compound & space group & case & method & result \\
\hline
HfZr3O8 & P-4m2 & Y substituting for Zr (site 2 of 2), 1 in 12 & PBEsol & unit cell dimension a 3.597 Å; c-axis lattice parameter 10.33 Å; mean distance between the dopant and its 4 nearest neighbours 2.245 Å; lattice volume change on a per-atom basis 0.927 % \\
tetragonal CsPb2Br5 & - & substitutional K impurity at the Cs site (KCs), on 1 of 4 sublattice sites & PBE & unit cell dimension a 8.583 Å; c-axis lattice parameter 15.83 Å; mean distance between the dopant and its 10 nearest neighbours 3.756 Å; lattice volume change on a per-atom basis -1.886 % \\